amorphous InGaZnO4, O atom (bonded to 1 Ga and 3 Zn; to 1 Ga and 2 Zn without the defect; 2.62 Å from the defect) at an O vacancy holding one H (charge -1; as H on metal; the missing O was bonded to 2 Ga and 1 Zn; nearest metals In at 2.0 Å, In at 2.1 Å, In at 2.4 Å, Ga at 2.8 Å and Ga at 3.5 Å) by LAK on r2SCAN geometries (remark: such values missed their lab check; a learned potential made the glass; it may ionize in a larger cell; metals trap two of the electrons, and in HSE06 such forms are almost never as stable as charge +1; the sign means little, as η is near 1) -> electric quadrupole coupling constant C_Q of the O-17 nucleus -2.42 MHz